Within r2SCAN, Ge9Mn11N20 (space group I-4, #82) is found to have a largest atomic moment of 3.79 μB, a magnetisation of 0.07 T and a lead of parallel spins over the best other order of -292 meV per magnetic atom.
Within r²SCAN+U, FeK2O7V2 (space group P-421m, #113) is found to have a largest atomic moment of 3.33 μB, a magnetisation of 0.00 T and a lead of parallel spins over the best other order of -2 meV per magnetic atom.
Within r2SCAN, Fe3Ni2Pd6Si2 (space group I-43m, #217) is found to have a largest atomic moment of 3.25 μB, a magnetisation of 0.76 T, a size of the spin polarisation at Fermi level of 37 % and a lead of parallel spins over the best other order of 123 meV per magnetic atom.
NaMn2Ge2 (space group I4/mmm) was studied in revTPSS, where its largest atomic moment equals 2.99 μB, its magnetisation equals 0.00 T, its size of the spin polarisation at Fermi level equals 0.00 % and its lead of parallel spins over the best other order equals -17 meV per magnetic atom.